DFT results

[ωB97X-D3(BJ)] the reactant complex of the gas-phase reaction MoOF4 + Si(OH)2(OSiH3)2 → MoO(OSi(OH)(OSiH3)2)F3 + HF, singlet; second reactant: a molecular model of a geminal silanol; surface modeled: silica: Mo–F separation for the bond that undergoes scission in the reaction = 1.84 Å, Mayer bond order (MBO) of the Mo–F bond cleaved during the reaction = 0.92, H–O separation for the bond that undergoes scission in the reaction = 0.96 Å, Mayer bond order (MBO) of the H–O bond cleaved during the reaction = 0.91, r_Mo–O (bond formed during the reaction) = 2.36 Å, Mo-O Mayer bond order (bond formed by the reaction) = 0.25